First-principles data

1. chalcopyrite AgAlS₂, pressure: 0.5 GPa: PBEsol lowest optical phonon at the zone centre (negative if imaginary) 33.34 cm⁻¹, mean electronic relative permittivity 6.155, long-wavelength refractive index (mean over directions) 2.481, birefringence (extraordinary less ordinary index) -0.071 [measured: AgAlS2 (chalcopyrite, I-42d) at ambient pressure: refractive index 2.3]
2. BeZn3Te4 (space group P-4m2), +2.4% biaxial strain in the (100) plane: r2SCAN lowest optical phonon at the zone centre (negative if imaginary) 51.35 cm⁻¹, mean electronic relative permittivity 7.632, long-wavelength refractive index (mean over directions) 2.763
3. Hf₂ZrS₄Se₂ (space group Cm, #8): rVV10 lowest optical phonon at the zone centre (negative if imaginary) 52.86 cm⁻¹
4. LuRhAu₂ (space group P4/mmm, #123), same cell size and shape as ScRhAu₂: BEEF-vdW lowest optical phonon at the zone centre (negative if imaginary) 100.8 cm⁻¹
5. Rb2Cu2HfS4 (space group C222): HSE06 lowest optical phonon at the zone centre (negative if imaginary) 41.80 cm⁻¹
6. MgSeO₄ (space group I4̄, #82): MACE-MPA-0+D3(BJ) (machine-learned potential) lowest optical phonon at the zone centre (negative if imaginary) 90.47 cm⁻¹
7. CaAl₂C₂ (space group P3̄m1, #164): PBEsol lowest optical phonon at the zone centre (negative if imaginary) 200.8 cm⁻¹, mean lattice thermal conductivity at 300 K 27.05 W/(m K), lattice thermal conductivity across the c axis at 300 K 31.56 W/(m K), lattice thermal conductivity along the c axis at 300 K 18.05 W/(m K), mean lattice thermal conductivity at 300 K with a single isotope of each element 27.79 W/(m K)
8. TlSiP (space group R3m, #160): r2SCAN lowest optical phonon at the zone centre (negative if imaginary) 31.23 cm⁻¹
9. L12 Ni₃Sn (space group Pm3̄m, #221), -0.8% axial strain in the [001] direction: HISS lowest optical phonon at the zone centre (negative if imaginary) 147.5 cm⁻¹
10. CO₂ (space group R3̄m, #166), pressure: 6 GPa: LDA lowest optical phonon at the zone centre (negative if imaginary) 262.8 cm⁻¹
11. NbRu₃ (space group Pm3̄m, #221), same cell size and shape as NbNi₃: PBEsol lowest optical phonon at the zone centre (negative if imaginary) 220.4 cm⁻¹
12. SrLaInSn (space group F4̄3m, #216): PBEsol lowest optical phonon at the zone centre (negative if imaginary) 98.19 cm⁻¹
13. NiTi (space group P2₁/m, #11), applied [100]–[010] shear of +2.4%: MEAM (force field) (remark: doubtful: it relaxed to a cell whose proportions differ from the given one's by over 8%) lowest optical phonon at the zone centre (negative if imaginary) 196.5 cm⁻¹
14. Pt₂AuAl (space group P4/mmm, #123), same cell size and shape as Pt₂CuAl: HSE06 lowest optical phonon at the zone centre (negative if imaginary) 98.37 cm⁻¹
15. Li₂BaI₄ (space group C2/m, #12): LC-ωPBE lowest optical phonon at the zone centre (negative if imaginary) 22.04 cm⁻¹
16. Mn3Sn (space group Pm-3m): SevenNet-0 (machine-learned potential) (remark: not the ground state) lowest optical phonon at the zone centre (negative if imaginary) 130.9 cm⁻¹
17. Lu₃SeP₂ (space group Immm, #71): PET-OMat-S (machine-learned potential) lowest optical phonon at the zone centre (negative if imaginary) 77.48 cm⁻¹
18. Rb₂MgGeTe₄ (space group I4̄2m, #121), (100) plane strained biaxially by +0.8%: PBEsol lowest optical phonon at the zone centre (negative if imaginary) 43.43 cm⁻¹
19. Ti₂PdNi₃Al₂ (space group P4̄m2, #115): r2SCAN lowest optical phonon at the zone centre (negative if imaginary) 65.45 cm⁻¹
20. Rh₄Ni (space group Immm, #71): PBEsol lowest optical phonon at the zone centre (negative if imaginary) 122.0 cm⁻¹
21. HgMg₃Te₄ (space group Amm2, #38): HSE06 lowest optical phonon at the zone centre (negative if imaginary) 26.68 cm⁻¹
22. B2 NiAl (space group Pm3̄m, #221), applied [001]–[110] shear of +2.25%: PBEsol lowest optical phonon at the zone centre (negative if imaginary) 287.7 cm⁻¹
23. CdZn₃Se₃Te (space group Cm, #8), +3% strain along [001], no Poisson relaxation: PBEsol lowest optical phonon at the zone centre (negative if imaginary) 32.15 cm⁻¹
24. InGeS₃ (space group C2/m, #12), biaxially strained by -3% in the (001) plane, cell otherwise fixed: rVV10 lowest optical phonon at the zone centre (negative if imaginary) 25.49 cm⁻¹